Computed values

Crystal; Symmetry; Method; Calculated lowest direct bandgap [eV]; Bandgap calculated with spin–orbit coupling (SOC) [eV]
Sr₂NiZrO₆ (strontium nickel zirconium oxide); Fm3̄m; hybrid DFT (HSE06); 2.25; 2.24